Simulation summary

Y$_{2}$MnFeO$_{6}$ in P$\bar{6}$m2, at 4 gigapascals | DFT-PBEsol (remark: not the ground state) | volume 12.0 Å³/atom
Ga2AlPAs2 in Cm, +2% biaxial strain in the (001) plane | DFT-PBEsol | hole mass (harmonic mean over directions) 0.152 m_e | energy relative to the unstrained cell 7.131 meV/atom | mean in-plane stress, positive in tension 2.631 GPa
YBaCuRuO$_{5}$ in P4mm, (001) in-plane biaxial strain of +1.6% | PET-OMat-S (machine-learned potential) | energy relative to the unstrained cell 7.596 meV/atom | mean in-plane stress, positive in tension 5.579 GPa
In$_{3}$Na$_{5}$O$_{4}$ in Pmm2, [010] axis strained uniaxially by +0.5% | r2SCAN+D3(BJ) (remark: doubtful) | density of states within about 0.4 eV of the Fermi level 0.117 states/eV per atom
Ga$_{4}$Se$_{3}$S in R3m | DFT-r2SCAN | hole mass (harmonic mean over directions) 0.312 m_e
W$_{4}$Ta$_{3}$ in I4mm | DFT-r2SCAN (remark: doubtful: it includes the strain energy of another functional's geometry) | formation energy 0.30 eV/atom
BiSbSeTe2 in R3m | PBE+D3(BJ) | formation energy -0.24 eV/atom
SnPt$_{2}$S$_{2}$Te$_{3}$Se, 2D sheet, +2.4% uniaxial strain along the shortest lattice vector | DFT-PBEsol (remark: doubtful) | electron affinity 4.16 eV
Sn3SiO8 in C2/m, -0.5% biaxial strain in the (001) plane | LAK | calculated band gap 2.55 eV
Co3Ni2Si10 in I4/mmm, -1.6% biaxial strain in the (110) plane | DFT-PBE | density of states within about 0.4 eV of the Fermi level 0.220 states/eV per atom | energy relative to the unstrained cell 4.347 meV/atom | mean in-plane stress, positive in tension -3.362 GPa
Fe$_{3}$Pd in Pm$\bar{3}$m | EAM (force field) (remark: not the ground state) | volume 12.7 Å³/atom
CoCu in P-6m2 | WC | volume 11.0 Å³/atom